Q: What does r2SCAN+rVV10 with PBEsol's Born charges and ε∞ give for TiO2 in the rutile structure with Al on 2 of the Ti sites and 1 O site left vacant in 8 formula units (lowest-energy configuration found, (001) film under -2% biaxial strain, space group Cm, ideal rutile axes with a ≤ b, single domain at 0 K and constant strain) (remark: this method missed its lab check; r2SCAN+rVV10 missed a lab check of how strain shifts anatase's soft mode; undoped rutile TiO2 comes out much too soft)?
A: The polarization induced by 1 MV/cm (normal to the film, in the softer sense) is 5.63 μC/cm² and the energy density stored at 1 MV/cm (normal to the film, in the softer sense) is 2.81 J/cm³.

Task: estimate the r2SCAN+rVV10 with PBEsol's Born charges and ε∞ result for perovskite-type SrTiO3 in which zirconium replaces 1 of the titanium atoms in 4 formula units (P1 film in (110) orientation, epitaxial strain η = -2%, pseudocubic axes chosen so that a ≤ b, one domain, lattice vectors held fixed, T = 0 K) (remark: this method missed its lab check; for one orientation of the dopants; seems to include a switch that may be irreversible; the cell is polar, so this may be a frozen ferroelectric's response; r2SCAN+rVV10 missed a lab check of how strain shifts anatase's soft mode; omits the quantum motion that keeps real SrTiO3 non-polar).
Answer: polarization induced by 1 MV/cm (normal to the film, in the softer sense) 33.44 μC/cm² and energy density stored at 1 MV/cm (normal to the film, in the softer sense) 2.37 J/cm³